Simulation summary

Within r²SCAN, NbTaC in P2₁/m is found to have an E_f of -0.7 eV/atom.
BeCdSi₂P₄ in I-4 (on the lattice of BeZnSi2P4) was studied in HSE, where its theoretical smallest direct gap equals 1.989 eV.
Within GGA-PBEsol, B2 MgLa in Pm-3m is found to have a room-temperature resistivity of 40 μΩ cm.
AuIn₂Sn₂Sb in R-3m was studied in r²SCAN, where its E_f equals 0.0 eV/atom.
Within r²SCAN, In₃BP₃As in Cm is found to have a mean atomic volume of 22 Å³/atom.
Within GGA-PBEsol, GaAl₃N₃As in Pm (+0.8% uniaxial strain along [100]) (remark: without LO-TO splitting) is found to have a highest Γ-point phonon frequency of 701 cm-1.
Within HSE, GeSiO4 in I-4 is found to have a theoretical smallest direct gap of 6.817 eV.
Within N12, K₂InH₅ in P4/mmm (remark: without LO-TO splitting) is found to have a highest Γ-point phonon frequency of 1439 cm-1.
HfZrS₄ in P-3m1 was studied in LDA, where its mean atomic volume equals 21 Å³/atom.
Ca₂ScSe₃ in C2/m was studied in r²SCAN, where its theoretical bandgap energy equals 0.0 eV.
TaNbW₆ in Cmmm was studied in GGA-PBEsol, where its room-temperature resistivity equals 4 μΩ cm.
BaSrCuO₂Se in I4/mmm was studied in SevenNet-0 (machine-learned potential), where its E_f equals -1.8 eV/atom.
rock-salt indium phosphide (-2.25% uniaxial strain along [111], other dimensions held) was studied in LDA, where its electronic density of states near the Fermi level (within about 0.2 eV) equals 0.533 states/eV per atom, its ⟨v_F⟩ equals 7.607 10⁵ m/s, its strain energy E_s equals 4.376 meV/atom and its uniaxial stress (tension positive) equals -3.232 GPa.
Hf₂MnN in Cmcm was studied in GGA-PBEsol, where its electronic density of states near the Fermi level (within about 0.2 eV) equals 0.686 states/eV per atom, its spin polarisation in the vicinity of the Fermi level equals -5.02 %, its G_H equals 88.33 GPa, its isotropic Young's modulus in the Voigt–Reuss–Hill (VRH) scheme equals 218.0 GPa, its largest atomic spin magnetic moment equals 3.127 μB and its Poisson's ratio (Hill) equals 0.234.
Within r²SCAN, KTl₂InBr₄ in P2/m (-0.8% biaxial strain in the (100) plane) is found to have a strain energy E_s of 0.219 meV/atom and a mean in-plane stress (negative in compression) of -0.120 GPa.
HfMo₄ in R-3m was studied in r²SCAN, where its electronic density of states near the Fermi level (within about 0.2 eV) equals 0.473 states/eV per atom.
LiAgIn₂S₄ in I-4 was studied in PET-OMat-S (machine-learned potential), where its K_0 equals 43 GPa.
MgZnGe₂As₄ in I-4 (on the lattice of MgZnSi2As4) was studied in HSE, where its theoretical bandgap energy equals 1.4 eV.
Within vdW-DF-C09, Ru₂ZnAl₃ in Cmmm is found to have a mean atomic volume of 14 Å³/atom.
Within HSE, PdCoIn2 in Fm-3m is found to have a net magnetization of 0.4 μB per atom.
PdPt₄Ag₄ in I4/mmm was studied in EAM (force field), where its elastic stiffness coefficient c44 equals 77.53 GPa, its highest Γ-point phonon frequency of the simulation cell equals 191.6 cm-1, its mixing enthalpy with respect to I4/mmm Pd₅Ag₄ and I4/mmm Pt₅Ag₄ equals 35.37 meV/atom, its Poisson's ratio (Hill) equals 0.374, its polycrystalline longitudinal elastic wave velocity v_l equals 4.179 km s⁻¹ and its speed of sound (shear waves, polycrystal) equals 1.876 km s⁻¹.
Within r²SCAN+rVV10, Cr₅Cu in Cmmm is found to have an electronic density of states near the Fermi level (within about 0.2 eV) of 0.849 states/eV per atom.
beta-SrGeP₂O₈ was studied in r²SCAN, where its average distance from the Ge site to its 6 nearest neighbors equals 1.871 Å.
NaBrF₂ in P6₃/mmc (-0.5% uniaxial strain along [0001]) was studied in rSCAN, where its strain energy E_s equals 0.137 meV/atom and its uniaxial stress (tension positive) equals -0.270 GPa.